We ran PBEsol on the (11-20) face of rhombohedral AlCu₄Ni₂ [R3m] (3.8 Å film) and found that its E_surf is 1.96 J m-2.
We ran r²SCAN on the (010) face of orthorhombic Mo₈W₃Nb [Cmmm] (14.1 Å film) and found that its average nearest-neighbor distance is 2.641 Å, its vertical distance between the film's topmost and bottommost nuclei is 12.54 Å and its minimum interatomic distance is 2.444 Å.
We ran r²SCAN+SOC on tetragonal SnGaZn₂Pd₄ [P4/mmm] and found that its near-Fermi-level density of states (DOS, window half-width ≈ 0.4 eV) is 0.359 states/eV per atom.
When Cu3BiSe4 [Pmn21] is calculated with OFR2 (remark: doubtful: it includes the strain energy of another functional's geometry), the ΔHf is -0.19 eV per atom.
When Cd4SeTe3 [Pc] is calculated with OFR2, the theoretical largest gap near EF is 0.731 eV and the theoretical HOMO-LUMO gap is 0.731 eV.
When a (100) slab of Fe₄LuGe₂ (about 10 Å thick, with Sn for the outermost Ge) is calculated with HSE06, the near-Fermi-level density of states (DOS, window half-width ≈ 0.2 eV) is 0.452 states/eV per atom, the spin polarisation of the electronic states near the Fermi level is -25.55 % and the highest spin magnetic moment among all atomic sites is 3.060 μ_B.
When Te substituting for P in Ga3N2P [Imm2] (1 in 5) is calculated with r²SCAN+D3(BJ)+SOC (remark: doubtful: it includes the strain energy of another functional's geometry), the substitution energy is 2.58 eV.
We ran rev-vdW-DF2 on P substituting for Se (PSe) (site 3 of 3) in trigonal Sn₂ZrSe₆ [P-3m1] (1 in 24) (remark: doubtful: the moment doesn't fit the electron count, so bands are partly filled on this k-mesh) and found that its net magnetic moment of the simulation cell (spin only) is 0.769 μ_B and its highest spin magnetic moment among all atomic sites is 0.112 μ_B.
We ran r²SCAN on a neutral C vacancy (site 1 of 2) in Zr6C3N2 [C2/m] (33-atom cell, from the pure elements) and found that its E_form is 2.95 eV.
We ran HSE12 on cubic SnMn₃N [Pm-3m] and found that its highest spin magnetic moment among all atomic sites is 3.166 μ_B. As measured, SnMn3N (T1 tetragonal (c/a > 1)) has an ordered moment of 3.5 μB (for Mn, Mn(III) site, approximate, preliminary data, neutron diffraction).
When the (110) face of tetragonal CuIrO₄ [I4₁md] (6.6 Å film) is calculated with HISS (remark: doubtful), the theoretical electronic band gap is 0.27 eV.
We ran LDA on the (11-20) face of trigonal Mn₂PbO₆ [P-31m] (7.4 Å film) (remark: not the ground state) and found that its net spin moment is 0.40 Bohr magnetons per atom.
We ran AK13 on Si substituting for P (SiP) in monoclinic SnZnPSb [Cc] (10% Si) and found that its theoretical largest gap near EF is 0.745 eV and its theoretical HOMO-LUMO gap is 0.000 eV.
When Cd substituting for Ga (CdGa) (next to 1 In, 1 S and 2 Se) in a sheet of ordered In₀.₇₅Ga₀.₂₅Se₀.₇₅S₀.₂₅ (1 in 4) is calculated with HSE06 (remark: doubtful), the VBM depth below vacuum is 6.25 eV.
When the (11-20) face of trigonal TiSi₂C₃ [P3m1] (9.4 Å film) is calculated with LDA, the VBM depth below vacuum is 4.88 eV.
We ran PBEsol on the (001) face of tetragonal Ni₈Te [I4/mmm] (5.4 Å film) and found that its E_surf is 2.02 J m-2.
When orthorhombic ordered Sr₂Au₃Al₀.₅Ga₀.₅ [Fmm2] is calculated with HSE06, the V/N is 25.8 Å³ per atom.
We ran BEEF-vdW on a neutral missing La atom (VLa) in rhombohedral ScY₃La₃Se₈ [R-3m] (30-atom cell, from the pure elements) (remark: doubtful: it includes the strain energy of another functional's geometry) and found that its E_form is 1.36 eV.
We ran PET-OMat-S (machine-learned potential) on Co substituting for Zn (CoZn) (6-fold site) in rhombohedral SnZn₈Au₆ [R-3] (1 in 16) and found that its substitution energy is 1.59 eV.
When Mo substituting for Ga in chalcopyrite CuGaTe2 [I-42d] (1 in 10) is calculated with PBEsol+DMFT, the long-time d-shell moment in the paramagnet (maximum over sites) is 1.136 μ_B and the instantaneous d-shell moment (maximum over sites) is 1.909 μ_B.
We ran HSE06 on Cd substituting for Sn (CdSn) in tetragonal Sn₄AuPd [P4/mmm] (12.5% Cd) and found that its near-Fermi-level density of states (DOS, window half-width ≈ 0.4 eV) is 0.330 states/eV per atom.
We ran PBEsol on tetragonal Nb₂TiZr₂N₅ [I4mm] and found that its bulk modulus K is 292 GPa.
When a neutral Au interstitial (Auᵢ) in tetragonal BiAuSr₂ [P4/mmm] (32-atom cell) is calculated with r²SCAN, the largest atomic shift in the host crystal is 1.447 Å.
We ran PBEsol on the (110) face of orthorhombic PdRb₂F₃Cl [Amm2] (8.9 Å film) and found that its theoretical electronic band gap is 1.49 eV.